Calculated properties

formula, symmetry, case, functional, remark, substitutional energy [eV]
Ta3B2, "P4/mbm, tetragonal", "sulfur-on-boron substitution, 1 of 12 replaced", vdW-DF3-opt1, doubtful: it includes the strain energy of another functional's geometry, 0.54
Cu2CaBaSi2, "P-3m1, trigonal", "aluminum-on-silicon substitution, 1 of 8 replaced", MS-B86bl, doubtful: it includes the strain energy of another functional's geometry, 0.62
Al16Rh7Ti6, "Fm-3m, cubic", "hafnium-on-titanium substitution, 1 of 6 replaced", SevenNet-0 (machine-learned potential), -, -0.12
Sb2Se2Te, R3m, "Ir substituting for Sb (next to 6 Se), 1 in 14", TM, doubtful: it includes the strain energy of another functional's geometry, 0.71
Mg3BN3, "P4/mmm, tetragonal", "lithium-on-magnesium substitution (4-fold site), 1 of 24 replaced", r2SCAN, -, 1.67
Ga8P7As, "Fmm2, orthorhombic", "selenium-on-phosphorus substitution (site 3 of 3), 1 of 14 replaced", r2SCAN+SOC, doubtful, 0.93
V4MgS8, "F-43m, cubic", "phosphorus-on-sulfur substitution (4-fold site), 1 of 32 replaced", r2SCAN+rVV10, -, 2.45
InGa5Al2N8, P-4m2, "S substituting for N (next to 1 Al and 3 Ga), 1 in 16", r2SCAN, doubtful, 2.01
L12 Ni3Pt, "Pm-3m, cubic", "gold-on-platinum substitution, 1 of 8 replaced", LDA, doubtful: it includes the strain energy of another functional's geometry, 0.55
AlTiN, "I-4m2, tetragonal", "chromium-on-titanium substitution, 1 of 10 replaced", SevenNet-0 (machine-learned potential), -, 1.14
KBS2, "R-3c, rhombohedral", "rubidium-on-potassium substitution, 1 of 6 replaced", PET-OMAD-S (machine-learned potential), -, 0.01
ZnAgPS4, "I-4, tetragonal", "germanium-on-phosphorus substitution, 1 of 5 replaced", mBEEF, doubtful: it includes the strain energy of another functional's geometry, 0.77
Cu3Au-type InPt3, -, "tantalum-on-indium substitution, 1 of 8 replaced", PET-OMat-S (machine-learned potential), -, -2.23
SnRhZrLi, "F-43m, cubic", "palladium-on-rhodium substitution, 1 of 8 replaced", AM05, doubtful: it includes the strain energy of another functional's geometry, 1.10
Sc9ZrAl2, P4/mmm, "Cd substituting for Al, 1 in 4", r2SCAN, -, 0.42
Co3Si, P63/mmc, "Cu substituting for Co, 1 in 18", HSE06, -, 0.01
6H-BaFeO3, P63/mmc, "Rh substituting for Fe (site 1 of 2), 1 in 6", PBEsol, -, 2.00
HgCd2MgTe4, "Pm, monoclinic", "copper-on-magnesium substitution, 1 of 4 replaced", r2SCAN, doubtful, 2.43
SnAg2BaS3Se, "P1, triclinic", "manganese-on-silver substitution (site 2 of 2), 1 of 8 replaced", r2SCAN, -, -0.20
AlCd2LiSe4, "I-4, tetragonal", "tin-on-aluminum substitution, 1 of 5 replaced", r2SCAN+rVV10, -, 2.43
trigonal Na3InCl6, P-31c, "S substituting for Cl, 1 in 24", r2SCAN+rVV10, doubtful: it includes the strain energy of another functional's geometry, 2.94
Pd4CaP2, "P42/mnm, tetragonal", "lanthanum-on-calcium substitution, 1 of 4 replaced", PBEsol, -, -0.69
Sn4Hf5, "P63/mcm, hexagonal", "antimony-on-tin substitution (8-fold site), 1 of 16 replaced", r2SCAN+rVV10, -, -0.38
Rh3Ir7, "P-1, triclinic", "platinum-on-rhodium substitution (next to 12 Ir), 1 of 9 replaced", HSE06, -, 0.44
Al5WNbTi, "P4/mmm, tetragonal", "tantalum-on-tungsten substitution, 1 of 4 replaced", r2SCAN+rVV10, -, -1.04
BiIO4, "Pca21, orthorhombic", "phosphorus-on-oxygen substitution (site 2 of 4), 1 of 16 replaced", rVV10, -, 4.40
PtIr, "P4/nmm, tetragonal", "rhodium-on-iridium substitution, 1 of 16 replaced", r2SCAN, -, -0.16
double perovskite TaAlSr2O6, "Fm-3m, cubic", "copper-on-tantalum substitution, 1 of 4 replaced", r2SCAN+rVV10, -, 12.49
TaFe2Sn, Fm-3m, "Ga substituting for Sn, 1 in 8", MS0, not the ground state; doubtful: it includes the strain energy of another functional's geometry, -0.13
Ga9Zn2Ca3, "C2/m, monoclinic", "tantalum-on-calcium substitution (12-fold site), 1 of 6 replaced", MACE-MPA-0 (machine-learned potential), -, 3.03
AlInSc4N6, "P2/m, monoclinic", "gallium-on-aluminum substitution, 1 of 4 replaced", PET-OMat-S (machine-learned potential), -, 2.04
SnHfS4, "C2/m, monoclinic", "bismuth-on-tin substitution, 1 of 6 replaced", r2SCAN+D3(BJ), -, 1.18